First-principles data

## TiPdSi2 (space group Pmn2_1, orthorhombic)
vdW-DF results
near-Fermi-level density of states (DOS, window half-width ≈ 0.2 eV): 0.432 states/eV per atom